{"formula": "Cs2SrCd2S4", "sg": "C2/m", "xc": "r2SCAN+rVV10", "electron density of states mass [m_e]": 0.32, "effective density of conduction states at 300 K [per cm³]": 4.4e+18, "distance to the next conduction band [eV]": 0.86, "hole mass [m_e]": 1.5, "hole density of states mass [m_e]": 2.8, "effective density of valence states at 300 K [per cm³]": 1.2e+20}
{"formula": "TlUV2O8", "sg": "P-3m1", "xc": "r2SCAN+U", "electron density of states mass [m_e]": 3.0, "effective density of conduction states at 300 K [per cm³]": 1.3e+20, "distance to the next conduction band of its spin [eV]": 0.00, "distance to the conduction bottom of the other spin [eV]": 0.27, "hole density of states mass [m_e]": 22, "effective density of valence states at 300 K [per cm³]": 2.6e+21}
{"formula": "Fr2SiS3", "sg": "C2/m", "xc": "r2SCAN+rVV10", "electron density of states mass [m_e]": 2.0, "effective density of conduction states at 300 K [per cm³]": 7.2e+19, "distance to the next conduction band [eV]": 0.38, "hole mass [m_e]": 5.6, "hole density of states mass [m_e]": 7.6, "effective density of valence states at 300 K [per cm³]": 5.3e+20}
{"formula": "C17H11MnN5S2", "sg": "C2/c", "xc": "r2SCAN+rVV10", "electron density of states mass [m_e]": 1.3, "effective density of conduction states at 300 K [per cm³]": 3.7e+19, "distance to the next conduction band of its spin [eV]": 0.22, "distance to the conduction bottom of the other spin [eV]": 0.28, "hole density of states mass [m_e]": 14, "effective density of valence states at 300 K [per cm³]": 1.3e+21}